Calculated properties

C2H6AlF4N5 in Fdd2 by r²SCAN+SOC => spin splitting ΔEVB 0.00 meV, conduction-band spin splitting 0.00 meV